Simulation summary

## amorphous ternary oxide containing indium and gallium in a mole ratio of 1 to 2, O atom (bonded to 1 In and 2 Ga; 3.88 Å from the defect) at an O vacancy (charge +2; the missing O was bonded to 1 In and 2 Ga; nearest metals Ga at 1.8 Å, In at 2.1 Å, Ga at 2.6 Å, Ga at 3.2 Å and In at 3.3 Å)
LAK on r2SCAN geometries results
remark: such values missed their lab check; a learned potential made the glass; includes a lasting rearrangement of the glass
quadrupole coupling C_Q of ¹⁷O: 6.09 MHz

## amorphous ternary oxide containing indium and zinc in a mole ratio of 1 to 2, O atom (bonded to 1 In and 3 Zn; 3.77 Å from the defect) at an O vacancy holding one H (charge -1; as H on metal; the missing O was bonded to 2 In and 2 Zn; nearest metals Zn at 1.9 Å, In at 1.9 Å, Zn at 2.4 Å, In at 2.6 Å and Zn at 3.0 Å)
HSE06 on r2SCAN geometries results
remark: such values missed their lab check; a learned potential made the glass; it may ionize in a larger cell; metals trap two of the electrons, and in HSE06 such forms are almost never as stable as charge +1
quadrupole coupling C_Q of ¹⁷O: -2.60 MHz

## amorphous ternary oxide containing gallium and zinc in a mole ratio of 1 to 5, O atom (bonded to 1 Ga and 3 Zn; 2.77 Å from the defect) at an O vacancy (charge 0; the missing O was bonded to 2 Ga and 1 Zn; nearest metals Ga at 1.5 Å, Ga at 1.5 Å, Zn at 2.1 Å, Zn at 3.0 Å and Zn at 3.4 Å)
r2SCAN meta-GGA results
remark: such values missed their lab check; a learned potential made the glass
quadrupole coupling C_Q of ¹⁷O: 4.59 MHz
field-gradient asymmetry η: 0.39

## amorphous In-Ga oxide (In:Ga = 1:1), O atom (bonded to 1 In and 2 Ga; 3.60 Å from the defect) at interstitial H (charge -1; as a hydroxyl; nearest metals In at 2.4 Å, Ga at 2.6 Å, In at 2.8 Å, Ga at 3.1 Å and Ga at 3.3 Å)
HSE06 on r2SCAN geometries results
remark: such values missed their lab check; a learned potential made the glass; metals trap two of the electrons, and in HSE06 such forms are almost never as stable as charge +1
quadrupole coupling C_Q of ¹⁷O: -6.28 MHz

## amorphous In2O3, O atom (bonded to 4 In; 2.30 Å from the defect) at an O vacancy holding one H (charge +1; as H on metal; the missing O was bonded to 4 In; nearest metals In at 1.9 Å, In at 2.2 Å, In at 2.2 Å, In at 2.7 Å and In at 3.4 Å)
r2SCAN meta-GGA results
remark: such values missed their lab check; a learned potential made the glass
quadrupole coupling C_Q of ¹⁷O: 2.09 MHz
field-gradient asymmetry η: 0.36

## a-In–Ga–Zn–O with cation ratio In:Ga:Zn = 3:2:1, O atom (bonded to 2 In and 2 Ga; to 2 In and 1 Ga without the defect; 3.30 Å from the defect) at interstitial H (charge +1; as a hydroxyl; nearest metals Zn at 2.3 Å, Ga at 2.4 Å, In at 2.6 Å, Ga at 3.0 Å and In at 3.0 Å)
HSE06 on r2SCAN geometries results
remark: such values missed their lab check; a learned potential made the glass
quadrupole coupling C_Q of ¹⁷O: -1.99 MHz

## glassy Ga2O3, O atom (bonded to 3 Ga; 3.21 Å from the defect) at an O vacancy (charge +2; the missing O was bonded to 3 Ga; nearest metals Ga at 2.1 Å, Ga at 2.2 Å, Ga at 3.0 Å, Ga at 3.1 Å and Ga at 3.3 Å)
r2SCAN meta-GGA results
remark: such values missed their lab check; a learned potential made the glass
quadrupole coupling C_Q of ¹⁷O: 5.90 MHz
field-gradient asymmetry η: 0.49

## a-In–Ga–Zn–O with cation ratio In:Ga:Zn = 4:1:1, O atom (bonded to 2 In and 1 Ga; 2.83 Å from the defect) at interstitial H (charge -1; as H on metal; nearest metals In at 1.8 Å, In at 2.1 Å, Zn at 3.0 Å, In at 3.1 Å and In at 3.4 Å)
r2SCAN meta-GGA results
remark: such values missed their lab check; a learned potential made the glass; usually not the lowest form at this charge
quadrupole coupling C_Q of ¹⁷O: 4.30 MHz
field-gradient asymmetry η: 0.65

## low-density amorphous structure of InGaZnO4 at 4.75 grams per cubic centimetre, O atom (of a hydroxyl; neighbours Ga at 1.88 Å (which has 4 O), In at 2.14 Å (4 O); H at 0.967 Å; 0.97 Å from the defect) at two interstitial H from a split H2 (charge 0; as one H on metal and a hydroxyl; the metals nearest to either H are Zn at 1.9 Å, In at 1.9 Å, Ga at 2.4 Å, In at 2.5 Å and Zn at 3.2 Å)
r2SCAN meta-GGA results
remark: such values missed their lab check; a learned potential made the glass
quadrupole coupling C_Q of ¹⁷O: 7.59 MHz
field-gradient asymmetry η: 0.74

## a-In–Ga–Zn–O with cation ratio In:Ga:Zn = 2:1:3, O atom (bonded to 1 In, 1 Ga and 1 Zn; 2.98 Å from the defect) (the lower in coupling of 2 such) at an O vacancy (charge 0; the missing O was bonded to 3 In and 1 Zn; nearest metals Zn at 1.9 Å, In at 1.9 Å, In at 2.1 Å, In at 2.3 Å and Ga at 3.3 Å)
LAK on r2SCAN geometries results
remark: such values missed their lab check; a learned potential made the glass
quadrupole coupling C_Q of ¹⁷O: 4.57 MHz

## amorphous In-Ga-Zn oxide (In:Ga:Zn = 2:3:1), O atom (bonded to 1 In, 1 Ga and 1 Zn; 2.60 Å from the defect) at interstitial H (charge +1; as a hydroxyl; nearest metals Ga at 2.6 Å, Ga at 2.6 Å, In at 2.7 Å, Zn at 2.8 Å and Ga at 2.8 Å)
LAK on r2SCAN geometries results
remark: such values missed their lab check; a learned potential made the glass; includes a lasting rearrangement of the glass
quadrupole coupling C_Q of ¹⁷O: 3.91 MHz

## amorphous ternary oxide containing indium and zinc in a mole ratio of 2 to 1, O atom (bonded to 2 In and 2 Zn; 2.86 Å from the defect) at an O vacancy holding one H (charge -1; as H on metal; the missing O was bonded to 2 In and 1 Zn; nearest metals In at 1.4 Å, In at 2.0 Å, Zn at 3.1 Å, Zn at 3.2 Å and In at 3.7 Å)
r2SCAN meta-GGA results
remark: such values missed their lab check; a learned potential made the glass; metals trap two of the electrons, and in HSE06 such forms are almost never as stable as charge +1; includes a lasting rearrangement of the glass
quadrupole coupling C_Q of ¹⁷O: 2.41 MHz
field-gradient asymmetry η: 0.41

## a-In–Ga–Zn–O with cation ratio In:Ga:Zn = 4:2:3, O atom (bonded to 2 In, 1 Ga and 1 Zn; 3.97 Å from the defect) at interstitial H (charge -1; as a hydroxyl; nearest metals Zn at 2.4 Å, In at 2.7 Å, In at 2.8 Å, In at 2.8 Å and Ga at 3.4 Å)
r2SCAN meta-GGA results
remark: such values missed their lab check; a learned potential made the glass; it may ionize in a larger cell; metals trap two of the electrons, and in HSE06 such forms are almost never as stable as charge +1; includes a lasting rearrangement of the glass
quadrupole coupling C_Q of ¹⁷O: -3.28 MHz
field-gradient asymmetry η: 0.16

## a-In–Ga–Zn–O with cation ratio In:Ga:Zn = 1:2:1, O atom (neighbours Ga at 1.88 Å (which has 3 O), Zn at 1.89 Å (4 O), In at 2.12 Å (5 O); 3.48 Å from the defect) at an O vacancy holding one H (charge -1; as H on metal; the missing O was bonded to 1 In and 2 Ga; nearest metals Ga at 1.7 Å, Ga at 2.1 Å, Ga at 2.5 Å, In at 3.2 Å and In at 3.4 Å)
HSE06 on r2SCAN geometries results
remark: such values missed their lab check; a learned potential made the glass; metals trap two of the electrons, and in HSE06 such forms are almost never as stable as charge +1; includes a lasting rearrangement of the glass
quadrupole coupling C_Q of ¹⁷O: 4.89 MHz
field-gradient asymmetry η: 0.35

## a-In–Ga–Zn–O with cation ratio In:Ga:Zn = 1:4:1, O atom (bonded to 1 In and 2 Ga; 3.33 Å from the defect) at interstitial H (charge -1; as H on metal; nearest metals Ga at 1.5 Å, Ga at 2.6 Å, Ga at 2.6 Å, In at 2.9 Å and Zn at 3.2 Å)
LAK on r2SCAN geometries results
remark: such values missed their lab check; a learned potential made the glass; usually not the lowest form at this charge; includes a lasting rearrangement of the glass
quadrupole coupling C_Q of ¹⁷O: 5.02 MHz

## amorphous ternary oxide containing gallium and zinc in a mole ratio of 2 to 1, O atom (bonded to 2 Ga and 1 Zn; 3.51 Å from the defect) at an O vacancy (charge +2; the missing O was bonded to 2 Ga and 1 Zn; nearest metals Zn at 2.2 Å, Ga at 2.7 Å, Ga at 3.3 Å, Ga at 3.5 Å and Zn at 3.5 Å)
LAK on r2SCAN geometries results
remark: such values missed their lab check; a learned potential made the glass
quadrupole coupling C_Q of ¹⁷O: 4.44 MHz

## a-In–Ga–Zn–O with cation ratio In:Ga:Zn = 1:1:2, O atom (bonded to 1 Ga and 2 Zn; 3.06 Å from the defect) at an O vacancy (charge +2; the missing O was bonded to 1 Ga and 3 Zn; nearest metals Zn at 2.2 Å, Zn at 2.3 Å, Zn at 2.3 Å, Ga at 2.7 Å and Zn at 3.2 Å)
r2SCAN meta-GGA results
remark: such values missed their lab check; a learned potential made the glass
quadrupole coupling C_Q of ¹⁷O: 4.59 MHz
field-gradient asymmetry η: 0.29

## amorphous ternary oxide containing gallium and zinc in a mole ratio of 5 to 1, O atom (bonded to 2 Ga and 1 Zn at 1.86 to 1.95 Å), defect-free, quenched sample 3
r2SCAN meta-GGA results
remark: such values missed their lab check; a learned potential made the glass
quadrupole coupling C_Q of ¹⁷O: 3.58 MHz
field-gradient asymmetry η: 0.43

## a-In–Ga–Zn–O with cation ratio In:Ga:Zn = 5:1:6, O atom (bonded to 1 In and 3 Zn; 3.66 Å from the defect) at interstitial H (charge -1; as a hydroxyl; nearest metals Zn at 2.6 Å, In at 2.7 Å, Ga at 2.8 Å, Zn at 2.8 Å and In at 2.8 Å)
LAK on r2SCAN geometries results
remark: such values missed their lab check; a learned potential made the glass; it may ionize in a larger cell; metals trap two of the electrons, and in HSE06 such forms are almost never as stable as charge +1
quadrupole coupling C_Q of ¹⁷O: 3.35 MHz

## a-In–Ga–Zn–O with cation ratio In:Ga:Zn = 2:1:2, O atom (bonded to 3 In and 1 Zn at 2.06 to 2.23 Å), defect-free, quenched sample 5
HSE06 on r2SCAN geometries results
remark: such values missed their lab check; a learned potential made the glass
quadrupole coupling C_Q of ¹⁷O: -4.00 MHz

## amorphous ternary oxide containing indium and zinc in a mole ratio of 5 to 1, O atom (bonded to 3 In and 1 Zn; to 3 In without the defect; 3.18 Å from the defect) at interstitial H (charge -1; as H on metal; nearest metals In at 1.9 Å, In at 2.0 Å, Zn at 2.7 Å, In at 3.2 Å and In at 3.4 Å)
LAK on r2SCAN geometries results
remark: such values missed their lab check; a learned potential made the glass; usually not the lowest form at this charge
quadrupole coupling C_Q of ¹⁷O: -2.37 MHz

## amorphous ternary oxide containing indium and gallium in a mole ratio of 3 to 1, O atom (bonded to 3 In and 1 Ga; 3.56 Å from the defect) at interstitial H (charge +1; as a hydroxyl; nearest metals In at 2.6 Å, Ga at 2.6 Å, Ga at 2.7 Å, In at 2.9 Å and In at 2.9 Å)
r2SCAN meta-GGA results
remark: such values missed their lab check; a learned potential made the glass
quadrupole coupling C_Q of ¹⁷O: 1.13 MHz
field-gradient asymmetry η: 0.28

## a-In–Ga–Zn–O with cation ratio In:Ga:Zn = 10:1:1, O atom (bonded to 3 In and 1 Zn; 2.89 Å from the defect) at interstitial H (charge -1; as H on metal; nearest metals In at 1.8 Å, In at 2.8 Å, Zn at 2.9 Å, Ga at 3.2 Å and In at 3.2 Å)
LAK on r2SCAN geometries results
remark: such values missed their lab check; a learned potential made the glass; usually not the lowest form at this charge; includes a lasting rearrangement of the glass
quadrupole coupling C_Q of ¹⁷O: 1.21 MHz

## amorphous In-Ga-Zn oxide (In:Ga:Zn = 5:1:3), O atom (bonded to 2 In and 1 Zn; to 3 In and 1 Zn without the defect; 3.88 Å from the defect) at interstitial H (charge +1; as a hydroxyl; nearest metals Zn at 2.4 Å, Ga at 2.4 Å, In at 2.4 Å, In at 2.5 Å and Zn at 2.6 Å)
r2SCAN meta-GGA results
remark: such values missed their lab check; a learned potential made the glass
quadrupole coupling C_Q of ¹⁷O: 3.91 MHz
field-gradient asymmetry η: 0.59